Simulation summary

Carbon on the oxygen site neighboring fluorine in an interstitial position in bixbyite indium sesquioxide (Ia-3) was studied in PBE0 (remark: C_O–F_i(+3) can rearrange into a lower defect; C_O–F_i(+3) may not be converged; C_O–F_i(+2) can rearrange into a lower defect), where its (+3/+2) defect level above the top of the valence band equals 2.63 eV. Lu2Cr2C3 (C2/m) was studied in r2SCAN, where its formation energy equals -0.37 eV atom⁻¹. Selenium vacancy migration in 3R-tantalum diselenide (R3m) (ion charge: -2, path: the easiest that leads in all three directions) was studied in r²SCAN+rVV10 on a learned potential's paths, where its activation energy for migration in all three dimensions equals 3.11 eV. Within r²SCAN with HSE06 band edges, iron on the lanthanum site in hexagonal lanthanum(III) oxide (defect formation energy minimized over growth conditions) (remark: further charges may be stable) is found to have a formation energy at the VBM for charge state -3 of 14.05 eV. Within r2SCAN, a (10-11)-oriented surface of barium antimonate (P-31m) (terminated by 2 O over Sb, from the bulk band edges) is found to have a valence band maximum below the vacuum level of 7.72 eV. Hf2Ta2C3 (C2/m) was studied in r2SCAN, where its atomic volume equals 13.3 A^3/atom. Within DD-RSH-CAM, a phosphorus monovacancy in Li4SrP2 (R-3m) (remark: further charges may be stable) is found to have a (+2/+1) defect level above the top of the valence band of 0.61 eV, a (+2/+1) defect level below the bottom of the conduction band of 1.33 eV, a (+1/0) defect level above the top of the valence band of 1.91 eV and a (+1/0) defect level below the bottom of the conduction band of 0.03 eV. A (0 0 1)-oriented surface of Ba2Ag(PO4)2 (C2/m) (terminated by O over O and Ba) was studied in r2SCAN, where its displacement of surface oxygen atoms away from the middle of the slab equals -0.03 Å. Within r²SCAN+rVV10 with HSE06 band edges, a tellurium monovacancy in InAlTe3 (Cc) (Wyckoff 4a (0.39, 0.43, 0.65), at the chemical potential limit that most favors the defect) (remark: further charges may be stable) is found to have a formation energy at the VBM for charge state +2 of 1.25 eV, a formation energy at the VBM for charge state +1 of 1.94 eV, a formation energy at the VBM for charge state 0 of 1.07 eV, a formation energy at the VBM for charge state -1 of 2.45 eV and a formation energy at the VBM for charge state -2 of 4.08 eV. Within HSE06, a (10-10)-oriented surface of aluminum orthophosphate-31 (R-3) (terminated by O (out of 4 O) over AlPO, O, 3 O (out of 4 O) and AlPO3, from the bulk band edges) is found to have an electron affinity of 3.79 eV. A (2 0 -1)-oriented surface of TaNb5C4 (C2/m) (terminated by a half layer of Nb over 2 C) was studied in r2SCAN, where its direction-averaged surface stress (tensile positive) equals 2.4 N/m. Within r2SCAN, a (10-11)-oriented surface of SrNi3Ge2 (P63/mmc) (terminated by Ge (out of SrNiGe) over Ni and Ni) is found to have a workfunction of 3.99 eV. A (0 0 1)-oriented surface of Y3Ag2Au (P4/mmm) (terminated by Y over Ag) was studied in r2SCAN, where its workfunction equals 3.34 eV. BaSn2O3 (Pca21) was studied in r²SCAN+rVV10, where its E_exfol equals 23.7 meV Å⁻², its E_exfol/atom equals 54 meV atom⁻¹, its exfoliation energy without layer relaxation equals 31.3 meV Å⁻² and its single-layer ionization energy (IE) equals 5.37 eV. Interstitial W in 2H-WSe2 (P63/mmc) (in the growth that favours it most) was studied in r²SCAN+rVV10 with HSE06 band edges, where its formation energy at the VBM for charge state +4 equals 5.74 eV, its formation energy at the VBM for charge state +3 equals 4.79 eV, its formation energy at the VBM for charge state +1 equals 5.77 eV, its formation energy at the VBM for charge state -1 equals 7.50 eV and its formation energy at the VBM for charge state -2 equals 8.76 eV. Cu3GaAl2Se6 (C2) was studied in r2SCAN, where its atomic volume equals 21.7 A^3/atom. A (1 0 0)-oriented surface of tau-boride Co20Al3B6 (terminated by a half layer of Al over B) was studied in r2SCAN, where its E_surf equals 2.65 J m-2. Within r²SCAN+rVV10, ScInS3 (Cmc21) is found to have an overall nucleus-to-nucleus thickness of the 2D sheet of 7.17 Å, an interlayer spacing in the crystal of 9.51 Å and a minimum interatomic separation between neighbouring layers of 3.75 Å. Within r2SCAN, the (111) surface of half-Heusler TiCoAs (F-43m) (ending in Ti over Co, from the bulk band edges) is found to have an electron affinity of 2.67 eV. Within r2SCAN, karelianite (vanadium trioxide) is found to have a magnetization M of 0.00 μ_B/atom. Within r²SCAN+rVV10, SrCaNi (P21/m) is found to have an overall nucleus-to-nucleus thickness of the 2D sheet of 5.04 Å, an interlayer spacing in the crystal of 7.94 Å and a minimum interatomic separation between neighbouring layers of 4.18 Å. Within r²SCAN with HSE06 band edges, a silver antisite on the copper site in AgCu2AsS4 (I-42m) (defect formation energy minimized over growth conditions) is found to have a formation energy ΔEf with the Fermi level at the center of the bandgap of 0.04 eV. A (0001)-oriented surface of HgInAsSe (R3m) (terminated by a half layer of Hg over As) was studied in r²SCAN+rVV10, where its workfunction equals 4.59 eV. Within r²SCAN with HSE06 band edges, a germanium antisite on the antimony site in AgGeSbO5 (C2/c) (remark: further charges may be stable) is found to have a no. of unpaired electrons for defect charge 0 of 1 and a no. of unpaired electrons for defect charge -1 of 0.00.